When tetragonal W₃Ta₅ in P4/mmm (-0.8% uniaxial strain along [001]) is calculated with r²SCAN, the near-Fermi-level density of states (DOS, window half-width ≈ 0.2 eV) is 0.884 states/eV per atom, the E(ε) − E(0) is 0.700 meV per atom and the uniaxial stress σ (positive in tension) is -1.588 GPa.
When cubic SrSiS₃ in Pm3̄m is calculated with SCAN, the near-Fermi-level density of states (DOS, window half-width ≈ 0.2 eV) is 0.379 states/eV per atom.
When tetragonal Pd₄FeMn₃ in P4/mmm is calculated with TASK (remark: not the ground state), the near-Fermi-level density of states (DOS, window half-width ≈ 0.2 eV) is 0.434 states/eV per atom, the spin polarization near E_F is -52.58 % and the highest spin moment of any atom is 4.249 μ_B.
When orthorhombic HfGe₂ in Cmcm (+2% uniaxial strain along [001]) is calculated with TM, the near-Fermi-level density of states (DOS, window half-width ≈ 0.2 eV) is 0.295 states/eV per atom.
We ran r²SCAN on tetragonal MoCrO₆ in P4/mmm (at 2.5 GPa) and found that its near-Fermi-level density of states (DOS, window half-width ≈ 0.2 eV) is 0.445 states/eV per atom.
We ran r²SCAN on orthorhombic GaY in Cmcm (+1% uniaxial strain along [100]) and found that its near-Fermi-level density of states (DOS, window half-width ≈ 0.2 eV) is 0.732 states/eV per atom, its mean Fermi speed is 3.141 10⁵ m/s, its E(ε) − E(0) is 0.730 meV per atom and its uniaxial stress σ (positive in tension) is 0.929 GPa.
When orthorhombic PdZr₂Si₂ in Immm is calculated with DFT-LDA, the near-Fermi-level density of states (DOS, window half-width ≈ 0.2 eV) is 0.647 states/eV per atom.
When Nb4Zn in Fmmm is calculated with r²SCAN, the near-Fermi-level density of states (DOS, window half-width ≈ 0.2 eV) is 0.869 states/eV per atom.
When orthorhombic GaAlNb₆C₂ in Amm2 is calculated with r²SCAN, the near-Fermi-level density of states (DOS, window half-width ≈ 0.2 eV) is 0.420 states/eV per atom.
We ran TM on monoclinic VP₄ in C2/c (+1% biaxial strain in the (100) plane) and found that its near-Fermi-level density of states (DOS, window half-width ≈ 0.2 eV) is 0.487 states/eV per atom.
We ran MS-B86bl on hexagonal ReTaGe in P6̄2m and found that its near-Fermi-level density of states (DOS, window half-width ≈ 0.2 eV) is 0.526 states/eV per atom.
When tetragonal Ir₆MnTa in P4/mmm is calculated with mBEEF, the near-Fermi-level density of states (DOS, window half-width ≈ 0.2 eV) is 0.794 states/eV per atom, the spin polarization near E_F is 30.43 % and the highest spin moment of any atom is 3.650 μ_B.
We ran GGA-PBEsol on hexagonal ordered Zr₃Ga₀.₅Al₀.₅ in P6̄m2 and found that its near-Fermi-level density of states (DOS, window half-width ≈ 0.2 eV) is 0.836 states/eV per atom.
When trigonal ScMnSb₂ in P3̄m1 is calculated with SCAN, the near-Fermi-level density of states (DOS, window half-width ≈ 0.2 eV) is 0.443 states/eV per atom, the mean Fermi speed is 5.167 10⁵ m/s, the spin polarization near E_F is 66.95 % and the highest spin moment of any atom is 3.956 μ_B.
When Rh3Pd2 in R-3m is calculated with GGA-PBEsol, the near-Fermi-level density of states (DOS, window half-width ≈ 0.2 eV) is 1.472 states/eV per atom.
We ran mBEEF on orthorhombic Al₂Ru₂Co in Imm2 and found that its near-Fermi-level density of states (DOS, window half-width ≈ 0.2 eV) is 0.670 states/eV per atom.
When A15 Nb3Si in Pm-3n (+2.4% biaxial strain in the (111) plane, other dimensions held) is calculated with r²SCAN, the near-Fermi-level density of states (DOS, window half-width ≈ 0.2 eV) is 1.315 states/eV per atom, the E(ε) − E(0) is 21.96 meV per atom and the average of the two in-plane principal stresses (tension taken as positive) is 8.778 GPa.
When monoclinic Pt₂Mg₂Si₃ in C2/m (on the lattice of Mg2Ni2Si3) is calculated with BLYP, the near-Fermi-level density of states (DOS, window half-width ≈ 0.2 eV) is 0.246 states/eV per atom.
We ran rSCAN on cubic LaP₂ in Fm3̄m and found that its near-Fermi-level density of states (DOS, window half-width ≈ 0.2 eV) is 1.023 states/eV per atom and its mean Fermi speed is 5.399 10⁵ m/s.
When hexagonal SnGaFeZr₆ in P6̄ (-3% biaxial strain in the (0001) plane, other dimensions held) is calculated with r²SCAN, the near-Fermi-level density of states (DOS, window half-width ≈ 0.2 eV) is 1.052 states/eV per atom, the E(ε) − E(0) is 32.61 meV per atom and the average of the two in-plane principal stresses (tension taken as positive) is -8.790 GPa.
We ran r²SCAN on Zr4RuRh in P4/mmm and found that its near-Fermi-level density of states (DOS, window half-width ≈ 0.2 eV) is 0.741 states/eV per atom.
When tetragonal PtCePO in P4/nmm is calculated with mBEEF, the near-Fermi-level density of states (DOS, window half-width ≈ 0.2 eV) is 1.215 states/eV per atom.
We ran MS2 on tetragonal Ga₂ZnTi₅ in I4/mmm and found that its near-Fermi-level density of states (DOS, window half-width ≈ 0.2 eV) is 0.915 states/eV per atom.
When monoclinic NaS₈ in Cm (at 1.5 GPa) is calculated with r²SCAN, the near-Fermi-level density of states (DOS, window half-width ≈ 0.2 eV) is 0.232 states/eV per atom.
When AgCuCoSn in Pmmm (+4.5% shear strain between [010] and [100]) is calculated with PBEsol+SOC, the near-Fermi-level density of states (DOS, window half-width ≈ 0.2 eV) is 0.642 states/eV per atom, the mean Fermi speed is 3.604 10⁵ m/s, the E(ε) − E(0) is 8.450 meV per atom and the tangential stress is 4.192 GPa.
When orthorhombic Co₃MoW₂ in Pmm2 (-1.2% biaxial strain in the (010) plane) is calculated with HISS (remark: doubtful: the k-mesh, or the interpolation on it, may be too coarse), the near-Fermi-level density of states (DOS, window half-width ≈ 0.2 eV) is 0.554 states/eV per atom.
We ran DFT-LDA on orthorhombic CuSrBaP₂ in Cmc2₁ and found that its near-Fermi-level density of states (DOS, window half-width ≈ 0.2 eV) is 0.612 states/eV per atom.
We ran r²SCAN on tetragonal Ni₃Pd in I4/mmm and found that its near-Fermi-level density of states (DOS, window half-width ≈ 0.2 eV) is 1.271 states/eV per atom, its spin polarization near E_F is -81.91 %, its isotropic shear modulus μ (Hill approximation) is 86.87 GPa, its modulus of elasticity (Hill average) is 228.3 GPa, its C11 is 284.6 GPa and its C12 is 165.6 GPa.
We ran r²SCAN on cubic Ti₇Te in Fm3̄m (at 12 GPa) and found that its near-Fermi-level density of states (DOS, window half-width ≈ 0.2 eV) is 1.155 states/eV per atom.
We ran GGA-PBEsol on monoclinic NbCs₂Br₆ in C2/m (on the lattice of Tl2NbBr6) and found that its near-Fermi-level density of states (DOS, window half-width ≈ 0.2 eV) is 0.915 states/eV per atom.
When orthorhombic RuTa₅ in Cmmm (+3% shear strain between [010] and [100]) is calculated with GGA-PBEsol, the near-Fermi-level density of states (DOS, window half-width ≈ 0.2 eV) is 0.741 states/eV per atom, the E(ε) − E(0) is 3.449 meV per atom and the tangential stress is 2.303 GPa.
We ran SG4 on Pb2Zn3SeTe4 in I4mm and found that its near-Fermi-level density of states (DOS, window half-width ≈ 0.2 eV) is 0.348 states/eV per atom.